We ran transition-state theory on optB88-vdW//r2SCAN+rVV10 on tetrakis(dimethylamido)hafnium adsorbed on a full inhibitor layer of pentanenitrile (bound by BuCN → C5H8N* + ½ H2; 2.5 per nm²) on Ru (0001), bare (1.57 nm² supercell, gas pressure 10 Pa) (remark: not checked against measurements; with estimated vibrations) and found that its log10(θ) at adsorption-desorption equilibrium for the intact molecule, 250 °C, reactions ignored is -6.5.

When MoO2Cl2 adsorbed on Si(100)-2×1 fully covered by H–Si–Si–NH₂ dimers with the same orientation along the row (1.18 nm² supercell, gas pressure 10 Pa) is calculated with transition-state theory on rev-vdW-DF2//r2SCAN+rVV10 (remark: not checked against measurements), the log10(θ) at adsorption-desorption equilibrium for the intact molecule, 250 °C, reactions ignored is -5.5.

We ran transition-state theory on r2SCAN+rVV10 on tetrakis(dimethylamido)hafnium adsorbed on a full inhibitor layer of butanethiol (bound by BuSH + OH* → C4H9S* + H2O; 5.8 per nm²), less one molecule per cell, on hydroxylated (0001) face of hexagonal La₂O₃ at an areal OH density of 10.0 nm⁻² (1.20 nm² periodic slab model) (remark: not checked against measurements; the slab has a lower form; the surface has many forms, and lower ones may exist; with estimated vibrations) and found that its log10 of the molecular desorption rate constant in s⁻¹ at 150 °C is 11.6.

We ran transition-state theory on rev-vdW-DF2//r2SCAN+rVV10 on the reaction Ru(tmm)(CO)3 → Ru(tmm)(CO)2* + CO (Ru(tmm)(CO)3 = tricarbonyl(trimethylenemethane)ruthenium) at a full inhibitor layer of octylphosphonic acid (bound by OctPO3H2 + OH* → PC8H18O3* + H2O; 4.1 per nm²), less one molecule per cell, on amorphous SiO2 with 4.1 OH per nm² (1.45 nm² cell, gas at 10 Pa) (remark: not checked against measurements; a higher saddle may lie on the way; from a constrained structure, not a true saddle; one patch of a glass that a learned potential made; the reference layer relaxed to a lower form; the separated products may be too high; the slab has a lower form; with estimated vibrations) and found that its log10(net TOF / s⁻¹) at 150 °C, without competing reactions is -26.1, its log10(net TOF / s⁻¹) at 250 °C, without competing reactions is -21.5 and its log10(net TOF / s⁻¹) at 350 °C, without competing reactions is -18.3.

When MoOF4 adsorbed on a full inhibitor layer of aniline (bound by aniline → C6H6N* + ½ H2; 2.7 per nm²), less one molecule per cell, on W (110), bare (1.48 nm² periodic slab model) is calculated with transition-state theory on optB88-vdW//r2SCAN+rVV10 (remark: not checked against measurements; with estimated vibrations), the Ea(molecular desorption, 400 °C) in the Arrhenius rate law is 3.92 eV, the log10 of the molecular desorption rate constant in s⁻¹ at 250 °C is -19.3, the log10 of the molecular desorption rate constant in s⁻¹ at 400 °C is -10.9 and the log10 of the molecular desorption rate constant in s⁻¹ at 550 °C is -5.5.

When the reaction Si-H* + HfCp(NMe2)3 → Si-NMe2* + HfH(C5H5)(NMe2)2 (HfCp(NMe2)3 = (cyclopentadienyl)tris(dimethylamido)hafnium) on Si0.5Ge0.5(100)-(2×1), with one H on each dimer atom (1.22 nm² cell) is calculated with rev-vdW-DF2//r2SCAN+rVV10 (remark: r2SCAN+rVV10 missed its lab check on barriers; one random arrangement of the alloy), the reaction barrier from the adsorbed state is 0.90 eV and the ETS − E(separated reactants) is 0.28 eV.

When (ethylcyclopentadienyl)(pyrrolyl)ruthenium adsorbed on a full inhibitor layer of butanethiol (bound by BuSH → C4H9S* + ½ H2; 6.1 per nm²) on Cu (111), bare (1.48 nm² periodic slab model) is calculated with optB88-vdW//r2SCAN+rVV10 (remark: not checked against measurements), the E_ads of the molecule (negative = bound) is -0.57 eV.

We ran RPBE//r2SCAN+rVV10 on the reaction Hf(MeCp)2Me2 → Hf(MeCp)2Me* + Me* (Hf(MeCp)2Me2 = dimethylbis(methylcyclopentadienyl)hafnium) on Mo (110), bare (1.12 nm² periodic slab model) (remark: not checked against measurements) and found that its energy change of reaction from isolated reactants to adsorbed products is 0.47 eV.